ZrPt7Ge2 [I4/mmm] by DFT (PBEsol) → bulk modulus 218 GPa
cubic HfRhPdSn [F-43m] by PET-OMAD-S (machine-learned potential) → bulk modulus 168 GPa
orthorhombic Sc3RuGa2Al2Zn [Amm2] by DFT (PBEsol) → bulk modulus 103 GPa
rhombohedral NaAg3ZrSe3S [R3m] by HSE06 hybrid DFT → bulk modulus 29 GPa
hexagonal IrGa2 [P-62m] by DFT (PBEsol) → bulk modulus 175 GPa
cubic Y4PoTe3 [Pm-3m] by rev-vdW-DF2 → bulk modulus 63 GPa
rhombohedral Ba3Si2GeO9 [R-3m] by DFT (PBEsol) → bulk modulus 138 GPa
Pt8Ge [I4/mmm] by DFT (PBEsol) → bulk modulus 267 GPa
NiC2N2Se2 [C2/m] by r2SCAN+rVV10 → bulk modulus 27 GPa
tetragonal FeCo2Pt [I-4m2] by PET-OMat-S (machine-learned potential) → bulk modulus 144 GPa
RbAg3Te2 [C2/m] by HSE06 hybrid DFT → bulk modulus 9 GPa
monoclinic Ti3Fe5RuSi2Ge [Cm] by r2SCAN meta-GGA → bulk modulus 245 GPa
trigonal Ti3IrCo2 [P-3m1] by SevenNet-0 (machine-learned potential) → bulk modulus 170 GPa
tetragonal La2RhAl4Ge2 [I4/mmm] by DFT (PBEsol) → bulk modulus 87 GPa
tetragonal VRuCoGa [P4mm] by DFT (PBEsol) → bulk modulus 213 GPa
hexagonal Sc3RuGa2Al3 [P-62m] by HSE06 hybrid DFT → bulk modulus 105 GPa
monoclinic AgHg2InS4 [Cm] by PET-MAD-S 1.6+D3(BJ) (machine-learned potential) → bulk modulus 52 GPa
trigonal CoRu5Ni6Cu3 [P31m] by PET-OMat-S (machine-learned potential) → bulk modulus 210 GPa
rhombohedral Ta7Rh6 [R-3m] by DFT (PBEsol) → bulk modulus 260 GPa
orthorhombic YPtAg [Cmcm] by MACE-MPA-0 (machine-learned potential) → bulk modulus 89 GPa
orthorhombic V5Mn6Ge [Cmmm] by PET-OMat-S (machine-learned potential) → bulk modulus 198 GPa
LiZnCdGaSe4 [I-4] by DFT (PBEsol) → bulk modulus 48 GPa
monoclinic BiSeCl [P2_1/m] by HSE06+D3(BJ) → bulk modulus 26 GPa
GeS2 [P21/c] by DFT-LDA → bulk modulus 21 GPa [measured: GeS2 (amorphous): bulk modulus 13.5 GPa]